Computed values

PBE+D3(BJ) gives trigonal Te in P3221 a unit-cell edge length a of 4.315 Å, a lattice constant c of 5.967 Å, a D_calc of 6.606 g/cm3, a mean nearest-neighbour distance of 2.916 Å and a shortest distance between tellurium and a neighbouring atom of 2.916 Å. Measurements on it find a = 4.457, c = 5.929 Å (hexagonal (A8), 293 K) and a density of 6.24 g/cm³ (hexagonal-rhombohedral, metallic).

PBEsol predicts that ordered Hg0.5Zn0.5S0.5Se0.5 in #25 has a unit-cell edge length a of 4.010 Å, a b lattice parameter of 4.065 Å, a lattice constant c of 5.810 Å, a D_calc of 6.610 g/cm3 and a mean nearest-neighbour distance of 2.422 Å.

PBEsol predicts that RuPtCuAl3 in Pmmm has a unit-cell edge length a of 2.861 Å, a b lattice parameter of 4.127 Å, a lattice constant c of 8.087 Å, a D_calc of 7.662 g/cm3 and a mean nearest-neighbour distance of 2.473 Å.

PBE predicts that Mg2Cd2Se3Te in Cm has a unit-cell edge length a of 14.59 Å, a b lattice parameter of 4.404 Å, a lattice constant c of 7.579 Å, a D_calc of 4.423 g/cm3, a mean nearest-neighbour distance of 2.647 Å and an angle between the a and c axes of the conventional cell of 100.4 °.